Computed values

compound & space group & system & method & bulk modulus K [GPa] \\
\hline
Be$_6$AsP$_3$ & P-3m1, No. 164 & - & r2SCAN meta-GGA & 89 \\
ZrNF & F-43m, No. 216 & - & r2SCAN meta-GGA & 216 \\
bismuth tungsten oxide Bi$_{17}$W$_3$O$_{33}$ & P1, No. 1 & - & r2SCAN+U & 47 \\
potassium cobalt ruthenium oxide KCo$_3$Ru$_4$O$_{12}$ & P-1, No. 2 & - & r2SCAN meta-GGA & 136 \\
iron iridium oxide Fe$_3$IrO$_6$ & R-3, No. 148 & - & r2SCAN meta-GGA & 207 \\
Co$_4$Pt intermetallic & I4/m, No. 87 & - & r2SCAN meta-GGA & 206 \\
calcium lead telluride CaPbTe$_2$ & R-3m, No. 166 & spin polarization neglected & r2SCAN+rVV10 & 43 \\
iron boride Fe$_2$B$_3$ & P2$_1$/m, No. 11 & - & r2SCAN meta-GGA & 259 \\
SnPo & Fm-3m, No. 225 & - & r2SCAN+rVV10 & 46 \\
VRe intermetallic & Pm-3m, No. 221 & - & r2SCAN meta-GGA & 305 \\
sodium nickel oxide NaNi$_3$O$_6$ & Cmcm, No. 63 & - & r2SCAN+U+rVV10 & 79 \\
AuGeSb & P2$_1$3, No. 198 & - & r2SCAN+D4 & 90 \\